First-principles data

tetragonal HfZrSe4 (P-4m2, tetragonal) by DFT-r2SCAN => computed band gap 0.63 eV